Calculated properties

Q: What does r2SCAN give for the (010) surface of Cu2CdGeSeS3 (space group Cm) (ending in half a plane of CuS over CdGeSeS)?
A: The vacuum work function is 5.7 eV.

Task: estimate the r2SCAN result for the (101) facet of InIr4Sb3Sr2 (space group P-4m2, tetragonal) (terminated by half a layer of Sr over IrIn).
Answer: vacuum work function 3.1 eV